Calculated properties

| Formula | System | Method | Remark | Result |
|---|---|---|---|---|
| α-cristobalite SiO2(101) surface with a coverage of 4.9 F/nm² | etch step (*O)2SiF2 + H2O(g) → (*O)SiF2(OH) + *OH (H2O breaking the Si-O back bond; once the site has reacted with 1 HF), in-plane cell area of 1.63 nm² | transition-state theory on rev-vdW-DF2//r2SCAN+rVV10 | r2SCAN+rVV10 missed its lab check on barriers; a lower path may exist | log10 of the rate of crossing the barrier in s⁻¹ (from the gas at 1 Torr, per free site, 25 °C) -11.1; log10 of the rate of crossing the barrier in s⁻¹ (from the gas at 1 Torr, per free site, 250 °C) -5.5; log10 of the rate of crossing the barrier in s⁻¹ (from the gas at 1 Torr, per free site, 600 °C) -2.3; log10 of the rate constant of crossing the barrier in s⁻¹ (from the adsorbed state, 25 °C) -5.3; log10 of the rate constant of crossing the barrier in s⁻¹ (from the adsorbed state, 250 °C) 1.8 |
| H/Si(001)-(2×1), H-covered everywhere but the reaction site | reaction SiHCl3(g) → SiCl3* + H* (dissociative adsorption) at the two atoms of one dimer (bare Si and bare Si), surface supercell of 2.36 nm² | transition-state theory on HSE06-D3(BJ)//r2SCAN+rVV10 with a ωB97M-V cluster correction | r2SCAN+rVV10 missed its lab check on barriers | log10 of the rate of crossing the barrier in s⁻¹ (from the gas at 1 Torr, per free site, 400 °C) 1.1; log10 of the rate of crossing the barrier in s⁻¹ (from the gas at 1 Torr, per free site, 600 °C) 1.2; log10 of the rate of crossing the barrier in s⁻¹ (from the gas at 1 Torr, per free site, 800 °C) 1.3; log10 of the rate of crossing the barrier in s⁻¹ (from the gas at 1 Torr, per free site, 1000 °C) 1.4; log10 of the rate constant of crossing the barrier in s⁻¹ (from the adsorbed state, 400 °C) 8.8; log10 of the rate constant of crossing the barrier in s⁻¹ (from the adsorbed state, 600 °C) 9.5 |